HSE run on lithium hafnate (C2/c) finished: calculated band gap = 6.07 eV
HSEsol run on InLiMgTe3 (P1) finished: calculated band gap = 2.31 eV
HSE run on BCd2O5Tl (Pbam) finished: calculated band gap = 1.85 eV
HSE run on BCa8O48Ru8Sr8Y7 (P1) finished: calculated band gap = 2.39 eV
HSE run on MoN4Si2 (P6_3/mmc) finished: calculated band gap = 2.26 eV; vs measured: MoN4Si2 (P-6m2): band gap = 1.94 eV (film, 2D layer grown by CVD)
r2SCAN+rVV10 run on AsCdCs (P4/nmm) finished: calculated band gap = 0.46 eV
HSE run on Ni8TeZn6 (P4/mmm) finished: calculated band gap = 0.00 eV
r²SCAN run on BPd4 (Fdd2) finished: calculated band gap = 0.00 eV
HSE run on MgN2W (P-6m2) finished: calculated band gap = 1.46 eV
HSE run on O3SbSc (R-3) finished: calculated band gap = 3.97 eV
r²SCAN run on CoMn3 (P4/mmm) finished: calculated band gap = 0.00 eV
r2SCANh run on B8BiNb7O32 (I-42m) finished: calculated band gap = 3.24 eV
HSE06+D3 run on Al2S3 (R3m) finished: calculated band gap = 2.83 eV; vs measured: Al2S3 (wurtzite): band gap = 4.1 eV (298 K)
G0W0 with spin-orbit coupling run on ZnAl2O4 spinel (Fd-3m) finished: calculated band gap = 7.20 eV
HSE run on marcasite sodium superoxide finished: calculated band gap = 2.64 eV
DD-r2SCANH run on silica (P6/mmm) finished: calculated band gap = 10.34 eV; vs measured: SiO2 (hexagonal, P3121): band gap = 8.9 eV (direct)
r²SCAN run on InSn2S4 (Cmmm) finished: calculated band gap = 0.00 eV
HSE run on Ir3S8 (R-3) finished: calculated band gap = 0.78 eV
HSE run on K2Pt3Sb3 (P63/mcm) finished: calculated band gap = 0.00 eV
r²SCAN run on Zn13Ga2O16 (I4/mmm) finished: calculated band gap = 1.76 eV
HSE run on Al3Ga2LiO8 (P4_332) finished: calculated band gap = 5.92 eV
HSE run on CdMg2Te3 (Cmc2_1) finished: calculated band gap = 2.77 eV
r²SCAN run on C18CsMo3O6Ti18 (P-62m) finished: calculated band gap = 0.00 eV
r²SCAN run on Ba3O12Si3Y2 (Ia-3d) finished: calculated band gap = 3.21 eV